Formula  Symmetry  System  Functional  Remark  Result
Al2B2N3P  #156  -  PBE+D3(BJ)  -  electronic DOS in a window of about ±0.2 eV centered on the Fermi energy 0.223 states/eV per atom
CoPdSi2  P21  -  GGA-PBE  -  electronic DOS in a window of about ±0.2 eV centered on the Fermi energy 0.439 states/eV per atom
Sn2Ge5C  #156  -  GGA-PBE  -  electronic DOS in a window of about ±0.2 eV centered on the Fermi energy 0.088 states/eV per atom; modulus of rigidity (Hill average) 37.87 GPa; Young's modulus (Voigt–Reuss–Hill average) 93.34 GPa; elastic stiffness c11 108.5 GPa; elastic stiffness c12 35.34 GPa; elastic stiffness c13 22.86 GPa
Ca3HfCAs2  P-6m2  -  PW91  doubtful  electronic DOS in a window of about ±0.2 eV centered on the Fermi energy 0.348 states/eV per atom
PbC  #166  -  AM05  -  electronic DOS in a window of about ±0.2 eV centered on the Fermi energy 0.339 states/eV per atom; average vF 7.854 10⁵ m/s
K4CuCrS4  #23  +1% (001) biaxial strain  PW91  -  electronic DOS in a window of about ±0.2 eV centered on the Fermi energy 0.517 states/eV per atom; spin polarisation of the electronic states near the Fermi level 100 %; largest atomic spin magnetic moment 2.739 μB
Cu2NiSn  #6  [001]–[010] shear strain: +1.5%  rSCAN  -  electronic DOS in a window of about ±0.2 eV centered on the Fermi energy 0.434 states/eV per atom; ΔE vs. the undeformed cell 0.471 meV/atom; shearing stress (τ) 0.740 GPa
TaMoO4  -  two-dimensional structure, both in-plane lattice constants changed by -0.75%  r²SCAN  -  electronic DOS in a window of about ±0.2 eV centered on the Fermi energy 0.292 states/eV per atom
Mo3Co3SnGeSi2  #6  -  LDA  -  electronic DOS in a window of about ±0.2 eV centered on the Fermi energy 0.871 states/eV per atom
PtNi2Cu4  #160  +2% axial strain in the [0001] direction  GGA-PBE  -  electronic DOS in a window of about ±0.2 eV centered on the Fermi energy 0.666 states/eV per atom; ΔE vs. the undeformed cell 3.428 meV/atom; σ (uniaxial, tension positive) 4.551 GPa
Si2Sb2O  I4/mmm  -  PBE+D3  -  electronic DOS in a window of about ±0.2 eV centered on the Fermi energy 0.363 states/eV per atom
Nb4VN5  #139  +3% (100) biaxial strain  GGA-PBEsol  -  electronic DOS in a window of about ±0.2 eV centered on the Fermi energy 0.538 states/eV per atom; spin polarisation of the electronic states near the Fermi level 18.81 %; largest atomic spin magnetic moment 1.031 μB; ΔE vs. the undeformed cell 25.85 meV/atom; mean in-plane normal stress in the tension-positive convention 13.45 GPa
titanium disilicide  #139  -  LDA  -  electronic DOS in a window of about ±0.2 eV centered on the Fermi energy 0.779 states/eV per atom; average vF 4.259 10⁵ m/s
EuNi2As2  #139  -0.8% (001) biaxial strain  GGA-PBE  doubtful  electronic DOS in a window of about ±0.2 eV centered on the Fermi energy 0.933 states/eV per atom; spin polarisation of the electronic states near the Fermi level 44.70 %
TaSiGe2  #160  -  GGA-PBE  -  electronic DOS in a window of about ±0.2 eV centered on the Fermi energy 0.653 states/eV per atom; average vF 2.875 10⁵ m/s
hexagonal MnNiGe  -  -3% (0001) biaxial strain  r²SCAN  -  electronic DOS in a window of about ±0.2 eV centered on the Fermi energy 0.598 states/eV per atom; spin polarisation of the electronic states near the Fermi level -52.62 %; largest atomic spin magnetic moment 3.548 μB